Simulation summary

Compound & Space group & Theory & Average volume per atom [Å3/atom] \\
\hline
tetragonal RaAl$_4$ & I4/mmm & r2SCAN & 24.7 \\